Simulation summary

1. MoOBr<sub>4</sub>* → MoBr<sub>4</sub>* + O* on the Si-terminated (10-11) surface of hexagonal MoSi<sub>2</sub>: r²SCAN+rVV10//rev-vdW-DF2 (remark: this method puts whole depositions too far uphill; the surface itself rearranges) reaction energy (each species adsorbed separately) -0.61 eV
2. a-SiCN:H with 39 at.% H (modeled as Si<sub>36</sub>N<sub>22</sub>C<sub>28</sub>H<sub>54</sub>), reaction Si-N + HCl → Si-Cl + H-N of one molecule with one Si-N bond, single representative site, d(Si–N) = 1.77 Å, attacked Si coordination: 3 N + 1 C, leaving N coordination: 3 Si, ∠Si–N–Si = 118° and 122° to the breaking bond: rev-vdW-DF2 on r²SCAN+rVV10 geometries (remark: barely checked against measurements; the glass is a bond-switching model; probably about 0.2 eV too low, to judge by coupled cluster on molecules; the highest of 2 saddles; the molecule is no longer intact at the start) activation barrier (from the molecule's lowest state beside the bond) 0.76 eV
3. a-Al<sub>2</sub>O<sub>3</sub> slab with 7.2 surface OH per nm², isopropoxodimethylaluminium adsorbed, in-plane cell area 1.11 nm²: HSE06-D3(BJ)//r²SCAN+rVV10 (remark: not checked against measurements; includes a surface proton's move; one patch of a glass that a learned potential made; the slab has a lower form) molecular adsorption energy (negative if bound) -2.67 eV
4. SiO<sub>2</sub>(101) (α-cristobalite, 4.9 single silanols/nm²), band of the bend of OH bonded to Si (the highest in wavenumber of 3 such; one mode per cell) at the reacting site after the step O-H* + Si(nPr)(OMe)3 → O-Si(nPr)(OMe)2* + MeOH, 1.6 nm² per periodic cell: rev-vdW-DF2 (remark: such values missed their lab check in r2SCAN+rVV10; the product may have lower forms) harmonic wavenumber 1045 cm-1
5. Cu<sub>2</sub>O(100) surface bearing 5.6 bridging OH groups per nm², representing the native oxide of copper, reaction Hf(NMe2)4 → Hf(NMe2)3* + NMe2* (Hf(NMe2)4 = tetrakis(dimethylamido)hafnium) at a full inhibitor layer of acetylacetone (enol) (bound by Hacac + OH* → C5H7O2* + H2O; 2.8 per nm²), in-plane cell area 1.43 nm²: r²SCAN+rVV10 (remark: not checked against measurements; in the adsorbed product the ligand only bridges to the surface) reaction energy (from the separated reactants to the adsorbed products) 1.54 eV
6. HF<sub>2</sub>⁻ attack on SiHF<sub>2</sub>-H in water leading to Si–H cleavage, plus 3 explicit H2O, etchant conc. 1 M, proceeding associatively: r²SCAN-D4/SMD//B3LYP-D4 (remark: this method missed its lab check) Gibbs energy barrier at 25 °C (largest rise from the reactants or any minimum reached first) 28.2 kJ/mol, log10 of the Eyring rate per bond in s⁻¹ (25 °C, 1 mol/L of etchant) 7.8
7. titanium aluminum nitride (TiAlN<sub>2</sub>) [No. 141], H bound to the Ti vacancy, H coordinated to 1 N, one Al atom shifted from its own site onto the Ti sublattice, vacancy formation energy included, H referenced to H<sub>2</sub> gas and removed Ti to elemental Ti: r²SCAN+rVV10 on rescaled r²SCAN geometries (remark: not checked against measurements) solution energy (without zero-point energy) 2.76 eV, solution energy (with zero-point energy from r2SCAN) 2.93 eV
8. gas-phase reaction SbBr3 + H2O → SbBr2(OH) + HBr: r²SCAN-D4//PBE0-D3(BJ) (remark: not checked against measurements) reaction enthalpy at 298 K 50.7 kJ/mol
9. the aqueous conversion of [Ge(HO2)2(OH)4]²⁻ (octahedral, singlet, ligand bound by 2 O, protonated at O ×2) to [Ge(HO2)(O2)(OH)3]²⁻ (trigonal bipyramidal, singlet, ligand bound by 2 O, protonated at O), balanced by liquid water; ligand, in any protonation state: peroxide: PBE0-D3(BJ)/SMD//B3LYP-D4 with no outer waters (remark: not checked against measurements) standard Gibbs energy change at 25 °C 10.2 kJ/mol
10. the gas-phase dissociative electron attachment e⁻ + TiMeF2 → TiMeF + F⁻: ωB97M-V//ωB97X-D3(BJ) (remark: not checked against measurements) thermochemical threshold energy at 0 K 3.07 eV
11. structurally amorphous Ta<sub>60</sub>Si<sub>15</sub>N<sub>25</sub>, rapidly cooled from the liquid state: DFT (PBEsol) (remark: a learned potential made the glass) shortest distance from Si to the nearest Si 2.27 Å, shortest distance from Si to the nearest N 2.35 Å, shortest distance from Si to the nearest Ta 2.47 Å, shortest distance from N to the nearest N 2.50 Å, shortest distance from N to the nearest Ta 1.94 Å, shortest distance from Ta to the nearest Ta 2.58 Å
12. zirconium nitride (ZrN) [No. 225], freestanding 1.83 nm thick membrane with (100) surface orientation, made, 8-layer slab: RPBE on rescaled r²SCAN geometries density of states at the Fermi level 0.326 states/(eV atom)
13. beta-Ga<sub>2</sub>O<sub>3</sub> [No. 12], F<sub>O</sub>-Mg<sub>Ga</sub> complex, lowest formation energy configuration for each q: DD-r²SCAN (remark: the supercell may bias an open shell's anisotropy; not checked against measurements) lowest principal value of the elastic dipole (positive if it expands the crystal) (charge +1, Fermi level at the valence band top) 3.9 eV, middle principal value of the elastic dipole (positive if it expands the crystal) (charge +1, Fermi level at the valence band top) 6.3 eV, highest principal value of the elastic dipole (positive if it expands the crystal) (charge +1, Fermi level at the valence band top) 7.9 eV
14. 3C-SiC (F-43m) with B on 3.12% of the Si sites (1.5×10²¹ cm⁻³), periodic array of neutral dopants, at the undoped r2SCAN lattice, no spin-orbit coupling: TASK on r²SCAN geometries (remark: not checked against measurements) Fermi level below the valence band edge (undoped host with as many holes in rigid bands) 0.166 eV, density of states at the Fermi level (undoped host with as many holes in rigid bands) 1.3e+22 per eV per cm³
15. In adatom on a free-standing 1H-MoSe<sub>2</sub> monolayer with a V_Se2 column vacancy (top and bottom Se of the same column missing): HSE06+rVV10 on r²SCAN+rVV10 geometries (remark: the same calculation in r2SCAN+rVV10 missed its lab check; the top is a crossing of two electronic states) energy relative to the free atom (at the transition state for passing through) -0.35 eV, energy relative to an adatom on the pristine sheet (at the transition state for passing through) 0.97 eV
16. 4H-SiC, Mo<sub>i</sub>, N↑ − N↓ equivalent to 1 μB at q = +1 and 0 μB at q = 0: HSE06 hybrid DFT transition level above valence band (+1/0) 1.90 eV, transition level below conduction band (+1/0) 1.24 eV
17. gas-phase electron-impact dissociative ionization RhO + e⁻ → O⁺ + Rh + 2e⁻: ωB97M-V//ωB97X-D3(BJ) (remark: not checked against measurements; a ground state's spin is unsure; an atom's spin-orbit lowering may be too small) thermochemical threshold energy at 0 K 17.83 eV
18. (2×1) reconstruction of clean Ge(001), band of the scissor of SiH2 bonded to Ge and Si (mixed with the antisymmetric deformation of SiH3 bonded to Si; one mode per cell) at the reacting site after the step Si2H6(g) → Si2H5* + H* (at neighbouring atoms of two dimers in one row (bare Ge and bare Ge)), 2.6 nm² per periodic cell: rev-vdW-DF2 (remark: not checked against measurements; the product may have lower forms) infrared intensity (per cell, field normal to the surface) 2.7 km/mol
19. intermetallic Y<sub>3</sub>Ru [No. 62], r²SCAN geometry, c < a < b setting: HSE06 hybrid DFT ballistic conductance per area (across the (001) plane) 0.217 ×10¹⁵ S/m², ballistic conductance per area (across the (100) plane) 0.168 ×10¹⁵ S/m², ballistic conductance per area (across the (010) plane) 0.229 ×10¹⁵ S/m², ballistic conductance per area (across the (110) plane) 0.190 ×10¹⁵ S/m², ballistic conductance per area (across the (101) plane) 0.198 ×10¹⁵ S/m², ballistic conductance per area (across the (011) plane) 0.216 ×10¹⁵ S/m²
20. amorphous InGaZnO4 of low density (5.53 g/cm³), O atom (bonded to 3 Ga; 3.52 Å from the defect) at interstitial H (charge -1; as a hydroxyl; nearest metals Ga at 2.4 Å, Ga at 2.5 Å, Zn at 2.5 Å, Zn at 2.7 Å and In at 2.9 Å): LAK on r²SCAN geometries (remark: such values missed their lab check; a learned potential made the glass; metals trap two of the electrons, and in HSE06 such forms are almost never as stable as charge +1; includes a lasting rearrangement of the glass) quadrupole coupling C_Q of ¹⁷O 5.24 MHz
21. Mo(acac)3* + O* → Mo(CH<sub>3</sub>C(O)CC(CH<sub>3</sub>)O)(acac)2* + OH* on Mo(110), acac: acetylacetonate: r²SCAN+rVV10//rev-vdW-DF2 (remark: this method puts whole depositions too far uphill) reaction energy (each species adsorbed separately) 0.98 eV
22. single gas-phase pair of neutral Sc and Pt atoms, different orbitals for different spins, lowest state found: scalar-relativistic PBE0 (remark: unlike r2SCAN's) net number of unpaired spins (0.45 Å apart) 3
23. Ag atom inserted into amorphous SiO<sub>2</sub>, charge +2 e, most stable site in each amorphous cell, cell-averaged: r2SCAN meta-GGA (remark: a learned potential made the glass; an electronic state is unsure) Bader charge of Ag 0.96 e, net spin moment 1 μB
24. zirconium silicide (ZrSi<sub>2</sub>) [No. 63], F<sub>Zr</sub>: RPBE (remark: not checked against measurements; a host atom left its site as it relaxed) formation energy relative to that of F's most stable site (extreme Zr-rich limit, where a native defect costs no energy) 3.46 eV, formation energy relative to that of F's most stable site (extreme Si-rich limit, where a native defect costs no energy) 0.00 eV, formation energy relative to that of F's most stable site (chemical potentials midway between their two extremes) 1.24 eV